* Sr5Al2As6 in Pbam, (010) surface, ending in half a plane of Sr over Sr and As: r2SCAN+rVV10 work function φ 2.66 eV
* Ga$_{3}$ZnCa$_{4}$ in Pmm2, (010) face, Ca$_{2}$Ga$_{2}$ termination above Ca$_{2}$ZnGa: r2SCAN work function φ 3.30 eV
* CoHfSi in Pnma, (100) face, Co termination above Si: r2SCAN work function φ 4.90 eV
* Co2Al5 in P63/mmc, (0001) surface, ending in Al over 3 Al: r2SCAN work function φ 4.03 eV
* TbZrSb in I4/mmm, (103) surface, ending in half a plane of Zr over Sb: r2SCAN+rVV10 work function φ 3.82 eV
* InPd$_{3}$Ba$_{3}$ in Cmcm, (010) face, 2 Ba termination above Pd: r2SCAN work function φ 1.99 eV
* TaFeP in Pnma, (001) surface, ending in Fe over P: r2SCAN work function φ 4.25 eV
* BaIn4 in I4/mmm, (101) surface, ending in Ba over In: r2SCAN work function φ 2.24 eV
* MoZr$_{5}$ in C2/m, (20$\bar{1}$) face, Zr termination above Zr and Zr: r2SCAN work function φ 4.01 eV
* Al$_{7}$Sr$_{8}$ in P2$_{1}$3, (111) face, 3 Al termination above 3 Al and 3 Al: r2SCAN work function φ 3.57 eV
* Zn$_{5}$Cu$_{2}$Ni in I4/mmm, (101) face, Zn termination above Cu, Zn and Ni: r2SCAN work function φ 4.28 eV
* CdYbNa$_{2}$Sb$_{2}$ in Pmc2$_{1}$, (011) face, Na termination above Yb: r2SCAN+rVV10 work function φ 2.34 eV
* BiSnPd$_{2}$Ba in P2$_{1}$/m, (001) face, Ba termination above Sn: r2SCAN+rVV10 work function φ 1.85 eV
* praseodymium rhodium carbide PrRh3C in Pm-3m, (111)-oriented surface, terminated by half a layer of C over PrRh3: r2SCAN work function φ 4.12 eV
* L12 Pd$_{3}$Y, (110) face, YPd termination above 2 Pd: r2SCAN work function φ 3.19 eV
* Ca8In3 in P-1, (010) surface, ending in half a plane of Ca over In and 2 Ca: r2SCAN work function φ 3.08 eV
* CdCu$_{2}$GeSe$_{3}$S in Cm, (010) face, CuSe termination above CuSe: r2SCAN work function φ 5.60 eV
* NiAs-type NiTe in P63/mmc, (0001) surface, ending in half a plane of Te over Ni: r2SCAN work function φ 4.83 eV
* V$_{3}$Te$_{4}$ in C2/m, (001) face, half a plane of V termination above Te: r2SCAN work function φ 4.96 eV
* GaCo$_{5}$ in C2/m, (110) face, half a plane of Ga termination above Co: r2SCAN work function φ 4.54 eV
* CuPd$_{2}$Mg in Fm$\bar{3}$m, (111) face, Mg termination above Pd: r2SCAN work function φ 3.27 eV
* Y$_{2}$B$_{5}$ in P2$_{1}$/c, (001) face, half a plane of Y termination above B: r2SCAN work function φ 3.04 eV
* V4O7 in P-1, (214) surface, ending in 1.5 O (out of 2 O) over 0.5 O (out of 2 O) and V4O3: r2SCAN work function φ 5.00 eV
* quadruple perovskite Ru$_{4}$Cu$_{3}$PrO$_{12}$, (110) face, 2 O termination above O: r2SCAN work function φ 4.63 eV